{"compound": "CaGe2Zn3", "space_group": "C2/m", "system": "(100) surface plane, 21.5 Å thick film", "method": "vdW-DF3-opt2", "remark": "doubtful: it includes the strain energy of another functional's geometry", "surface energy [J/m²]": 0.9}
{"compound": "Ca3InN3", "space_group": "Cmcm", "system": "neutral missing Ca atom (site 2 of 2), pure-element reservoirs, 28-atom supercell", "method": "r²SCAN", "formation energy [eV]": 6.2}
{"compound": "AlP3Si", "space_group": "Pnma", "system": "(001) surface plane, 6.1 Å thick film", "method": "r²SCAN", "electron affinity [eV]": 3.9}
{"compound": "AgCo7Ta4", "space_group": "R-3m", "system": "neutral missing Co atom (next to 6 Co), pure-element reservoirs, 36-atom supercell", "method": "GGA-PBEsol", "formation energy [eV]": 2.3}
{"compound": "Al2AuGaLa", "space_group": "Imm2", "system": "(100) surface plane, 8.6 Å thick film", "method": "GGA-PBEsol", "work function [eV]": 4.1}
{"compound": "Cd3STe2", "space_group": "P3m1", "system": "neutral missing Cd atom (site 5 of 6), pure-element reservoirs, 48-atom supercell", "method": "vdW-DF2", "remark": "doubtful: it includes the strain energy of another functional's geometry", "formation energy [eV]": 1.1}
{"compound": "ZnC2O4", "space_group": "P21/c", "system": "Ag substituting for Zn, 1 in 4", "method": "LDA", "remark": "doubtful: it includes the strain energy of another functional's geometry", "substitution energy [eV]": 3.5}
{"compound": "Ag4AuBa5", "space_group": "P4/mmm", "method": "PET-MAD-S 1.6 (machine-learned potential)", "formation energy [eV per atom]": -0.4}
{"compound": "CuInS3Sr", "space_group": "Cmcm", "system": "Br dopant on a S site (5-fold site), substituted fraction x = 1/18", "method": "HSE", "computed widest gap near the Fermi level [eV]": 1.340, "computed gap between filled and empty levels [eV]": 0.000}
{"compound": "Ga4In4Se7Te", "space_group": "P1", "system": "Cd dopant on an In site (site 1 of 4), substituted fraction x = 1/8", "method": "PET-OMAD-S+D3(BJ) (machine-learned potential)", "substitution energy [eV]": 0.6}
{"compound": "Cs2HfLi2Se4", "space_group": "C222", "method": "AM05", "computed widest gap near the Fermi level [eV]": 2.707, "computed gap between filled and empty levels [eV]": 2.707}
{"compound": "ScCuGe", "space_group": "P31m", "method": "r²SCAN", "lattice constant a [Å]": 6.500, "lattice constant c [Å]": 3.960}
{"compound": "Cu2LiS2Se2Ta", "space_group": "P2", "method": "SevenNet-0 (machine-learned potential)", "shear modulus (Hill average) [GPa]": 11.24, "Young's modulus (Hill average) [GPa]": 28.59, "highest zone-centre vibration of the computed cell [cm⁻¹]": 388.7, "energy of mixing from LiCu2TaSe4 and LiCu2TaS4 in the P-42m structure [meV/atom]": -3.122, "Poisson's ratio (Hill average)": 0.271, "longitudinal speed of sound in a polycrystal [km/s]": 2.808}
{"compound": "CoGeNb", "space_group": "F-43m", "system": "neutral native Co interstitial, 48-atom simulation cell", "method": "mBEEF", "remark": "doubtful: the moment doesn't fit the electron count, so bands are partly filled on this k-mesh", "computed widest gap near the Fermi level [eV]": 0.757, "computed gap between filled and empty levels [eV]": 0.000}
{"compound": "CrMnAs", "space_group": "P4/nmm", "system": "Ti substituting for Mn, 1 in 8", "method": "GGA-PBEsol", "remark": "doubtful", "density of states within about 0.4 eV of the Fermi level [states/eV per atom]": 0.873, "spin polarisation near the Fermi level [%]": -3.49, "net spin moment of the cell [μB]": 0.710, "largest spin moment on one atom [μB]": 2.813}
{"compound": "Al5InP2Sb4", "space_group": "Cm", "method": "HSE", "computed widest gap near the Fermi level [eV]": 0.991, "computed gap between filled and empty levels [eV]": 0.991}